Calculated properties

Compound, Symmetry, Theory, Net magnetic moment [μB per atom]
Cs2InGaTe4, I-42m, r²SCAN, 0.00
Li₂BaEuF₆, Fm-3m, r²SCAN, 0.70
Sc₂OsGa, Fm-3m, r²SCAN, 0.00
AlTi₄N₃, P6₃/mmc, r²SCAN, 0.00